DFT results

Compound, Symmetry, System, Method, Remark, Result
amorphous indium gallium zinc oxide with an atomic ratio of In:Ga:Zn = 5:1:6, -, "In atom (bonded to 6 O; 2.37 Å from the defect) at an O vacancy holding two H (charge +2; as one H on metal and a hydroxyl; the missing O was bonded to 1 In and 3 Zn; nearest metals Zn at 1.8 Å, In at 2.0 Å, Zn at 2.4 Å, Zn at 2.4 Å and In at 3.6 Å)", LAK on r2SCAN geometries, "such values missed their lab check, which had only other elements; a learned potential made the glass; includes a lasting rearrangement of the glass", indium-115 quadrupolar coupling C_Q 181 MHz
"amorphous MoO3 with 4.1 OH per nm² (a model of molybdenum's native oxide), carrying the product of O-H* + MoO2Cl2 → O-MoO2Cl* + HCl", -, "reaction MoO2Cl* + H2 → MoHO2* + HCl, 1.46 nm² cell, gas at 10 Pa", transition-state theory on optB88-vdW//r2SCAN+rVV10, "not checked against measurements; an approximate top, which may be no true saddle; one patch of a glass that a learned potential made; the precursor's own reaction is doubtful; with estimated vibrations", Arrhenius activation energy for reaction from the adsorbed state (250 °C) 1.29 eV; log10 of the rate constant from the adsorbed state in s⁻¹ at 250 °C -3.1; log10 of the back-reaction rate constant in s⁻¹ at 250 °C 9.6; log10 of the reactive sticking probability at 250 °C -15.0
gaseous P(NCO)3, -, -, PBE0-D3(BJ), -, central-atom-to-ligand P-N distance 1.691 Å; IAO charge on the central P 1.09 e; atoms-in-molecules (AIM) charge of the central P atom 2.23 e
wurtzite AlN with La on 8.33% of the cation sites, -, "(0001) film at -2% biaxial strain, one quasi-random Al44La4N48 cell, uniform polarization reversal through the layered hexagonal structure", r2SCAN, the same calculation in r2SCAN+rVV10 missed its lab check; real films switch at far lower fields, "intrinsic Ec from the steepest slope of the path (forward) 51.6 MV/cm; intrinsic coercive field from max. dE/dP along the path, backward switching 49.4 MV/cm"
the reaction CHCHCCHC* → CHCCHC* + CH* on Ni(111), -, -, r2SCAN+rVV10//rev-vdW-DF2, not checked against measurements, "energy change of the surface reaction, each species adsorbed on its own 0.37 eV"
H interstitial in amorphous In-Ga-O (In:Ga = 3:1), -, mean over samples, HSE06 (relaxed in HSE06), a learned potential made the glass; not checked against measurements; the RPA puts such levels lower in energy, "thermodynamic transition level (+1/-1) below EC (most favorable site per charge state, only hydride configurations at q = -1) -1.15 eV"
amorphous Si3N4 with 4.3 NH2 and 4.3 NH per 100 Å² of surface, -, "reaction N-H* + SiH2(NEt2)2 → N-SiH2(NEt2)* + HNEt2 (SiH2(NEt2)2 = bis(diethylamino)silane), 2.33 nm² cell, gas at 10 Pa", transition-state theory on HSE06-D3(BJ)//r2SCAN+rVV10, r2SCAN+rVV10 missed its lab check on sticking probabilities; its edge-sharing tetrahedra may be unusually reactive; one patch of a glass that a learned potential made; the slab has a lower form, "log10(r_net / s⁻¹) per site at 150 °C, competing reactions neglected -7.3; log10(r_net / s⁻¹) per site at 250 °C, competing reactions neglected -6.5; log10(r_net / s⁻¹) per site at 350 °C, competing reactions neglected -6.0; log10(r_net / s⁻¹) per site at 450 °C, competing reactions neglected -5.6"
step in which adsorbed CHC and adsorbed O react to give adsorbed C2 and adsorbed OH on Ru(10-11), -, -, harmonic transition-state theory on optB88-vdW//rev-vdW-DF2, the same calculation in rev-vdW-DF2 missed its lab check on barriers, "log10 of the forward rate constant in s⁻¹ at 200 °C, per site at unit coverages -2.4; log10 of the forward rate constant in s⁻¹ at 300 °C, per site at unit coverages 0.3; log10 of the forward rate constant in s⁻¹ at 400 °C, per site at unit coverages 2.2; log₁₀(k_−1/s⁻¹), reverse step, per site with θ = 1 for each reacting adsorbate, T = 300 °C 8.9"
tetragonal PbTiO3, P4mm, Sb on Ti's site, HSE06, -, "r_min(Sb–O), charge state q = +1 1.91 Å; off-center distance of the Sb dopant, charge state +1 0.23 Å; r_min(Sb–O), charge state q = -1 2.02 Å; off-center distance of the Sb dopant, charge state -1 0.12 Å"
pristine W(110), -, "reaction HfCp(NMe2)3 → Hf(C5H5)(NMe2)2* + NMe2* (HfCp(NMe2)3 = (cyclopentadienyl)tris(dimethylamido)hafnium) at a full inhibitor layer of pyridine (bound by pyridine → C5H4N* + ½ H2; 4.7 per nm²), less one molecule per cell,, 1.48 nm² cell, gas at 10 Pa", transition-state theory on r2SCAN+rVV10, "not checked against measurements; a structure isn't fully relaxed; from a constrained structure, not a true saddle; the inhibitors move aside, over an unknown barrier; with estimated vibrations", log10 of the prefactor of the reaction from the adsorbed state in s⁻¹ at 250 °C 8.2; log10 of the rate constant from the adsorbed state in s⁻¹ at 250 °C -22.6
dissociative electron attachment to gas-phase TiCl yielding Cl⁻ and Ti, -, -, CCSD(T)//ωB97X-D3(BJ), not checked against measurements; a ground state's spin is unsure, reaction threshold energy from thermochemistry at 0 K 0.70 eV
the reaction Ta(CH3O)3(NH2)* → Ta(CH3O)3* + NH2* on N-terminated ε-TaN(10-11), -, -, r2SCAN+rVV10//rev-vdW-DF2, this method puts whole depositions too far uphill, "energy change of the surface reaction, each species adsorbed on its own -0.21 eV"
removal of CO from gaseous Rh(SiH3)(CO)3 to leave Rh(SiH3)(CO)2, -, -, ωB97M-V//ωB97X-D3(BJ), not checked against measurements, 0 K bond dissociation energy 1.25 eV
a 3-layer stack of WS2 in AbA CaC AcA stacking, -, "sites lettered from the bottom, anions in capitals", rev-vdW-DF2 with spin-orbit coupling, not checked against measurements, "Γ-point valence band edge referenced to the upper vacuum level -5.415 eV; fraction of the VBM probability density in layer 1 from the bottom 26 %; fraction of the VBM probability density in layer 2 from the bottom 56 %; fraction of the VBM probability density in layer 3 from the bottom 17 %; conduction-band minimum (CBM) located 0.53 of the way from Γ to K, measured from the upper-surface vacuum level -4.310 eV; fraction of the CBM state localized on layer 1 from the bottom 23 %"
C vacancy near the interface of SiO2 on 4H-SiC(11-20), -, "6.8 Å into the 4H-SiC from interface 2, at a site bonded to 4 Si", HSE06, one site in one model; a metastable level; this method missed its lab check; includes rebonding, "vertical (-1 → -2) level relative to the valence band maximum of 4H-SiC 3.56 eV; lattice relaxation energy following the vertical -1 → -2 transition 0.84 eV; vertical (-2 → -1) level relative to the valence band maximum of 4H-SiC 2.15 eV; lattice relaxation energy following the vertical -2 → -1 transition 0.57 eV; mass-weighted atomic displacement on charge capture or emission, ΔQ (-1/-2) 7.0 amu^½ Å"
F* + HI* → I* + HF* on Mo(110), -, -, r2SCAN+rVV10//rev-vdW-DF2, not checked against measurements, "energy change of the surface reaction, each species adsorbed on its own -0.79 eV"
"three-reactant thermal ALD of iridium on the Ir(111) facet, with an IrH(PF3)4 dose, then a HI dose, then a H2 dose", -, "doses: 10 Pa for 2 s then 100 Pa for 10 s then 100 Pa for 10 s, with 5 s purges", a mean-field microkinetic model on optB88-vdW//rev-vdW-DF2 (worse than guessing on published processes), "this model missed its lab check; no growth of Ir; that may be false, as this functional puts deposition too far uphill", net Ir atom uptake per ALD cycle at 100 °C 0.0083 atoms/nm²; net Ir atom uptake per ALD cycle at 200 °C 0.12 atoms/nm²; net Ir atom uptake per ALD cycle at 300 °C 0.085 atoms/nm²; net Ir atom uptake per ALD cycle at 400 °C 0.059 atoms/nm²
the gas-phase dissociative ionization e⁻ + YO(OH) → Y(OH) + O⁺ + 2 e⁻, -, -, B2GP-PLYP-D3(BJ)//ωB97X-D3(BJ), not checked against measurements, reaction threshold energy from thermochemistry at 0 K 19.74 eV
gas-phase reaction BH2(NEtMe) → BH3 + MeN=CHMe, -, -, transition-state theory on CCSD(T)//PBE0-D3(BJ), not checked against measurements; the saddle lies below the separated products, log10 of the high-pressure-limit rate constant in s⁻¹ at 200 °C -10.5; log10 of the high-pressure-limit rate constant in s⁻¹ at 300 °C -6.3; log10 of the high-pressure-limit rate constant in s⁻¹ at 400 °C -3.3
gaseous AlF2Cl, -, name: chlorodifluoroaluminium, binary-encounter-Bethe (BEB) theory on Hartree-Fock orbitals with an ωB97M-V threshold, not checked against measurements, total electron-impact ionization cross section at 200 eV 5.73 Å²; total electron-impact ionization cross section at 500 eV 3.56 Å²; total electron-impact ionization cross section at 1000 eV 2.22 Å²
amorphous InGaZnO4 cooled from the melt at 270 K/ps, -, "O atom (bonded to 2 In, 1 Ga and 1 Zn; 2.87 Å from the defect) at an O vacancy holding two H (charge 0; as two H on metals; the missing O was bonded to 2 In and 2 Zn; nearest metals Zn at 1.8 Å, Zn at 2.0 Å, In at 2.2 Å, Ga at 3.4 Å and Ga at 3.5 Å)", HSE06 on r2SCAN geometries, such values missed their lab check; a learned potential made the glass; includes a lasting rearrangement of the glass, ¹⁷O quadrupolar coupling constant C_Q 2.07 MHz
dissociation of CH2C* into CHC* and H* on the Si-terminated TiSi(210) surface (lattice parameters b < c < a), -, -, harmonic transition-state theory on rev-vdW-DF2, this method missed its lab check on barriers, "log10(k1/s⁻¹), forward step, T = 200 °C 3.5; log10(k1/s⁻¹), forward step, T = 300 °C 5.2; log10(k1/s⁻¹), forward step, T = 400 °C 6.4; log₁₀(k_−1/s⁻¹), reverse step, per site with θ = 1 for each reacting adsorbate, T = 300 °C 7.3"
gas-phase reaction PH2Br → PH2 + Br, -, -, PBE0-D3(BJ), -, "bond dissociation enthalpy (BDE) at 298 K 269.1 kJ mol⁻¹; ΔS(298 K, 1 bar) for the reaction 120 J/(mol K)"
amorphous Ga-Zn-O with Ga:Zn = 5:1, -, "O atom (neighbours Ga at 1.84 Å (which has 4 O), Ga at 1.85 Å (4 O), Ga at 2.15 Å (5 O)), defect-free, quenched sample 1", HSE06 ΔSCF on r2SCAN geometries, not checked against measurements; a learned potential made the glass, O 1s core-level shift (CLS) from the mean O binding energy in the pristine film -0.26 eV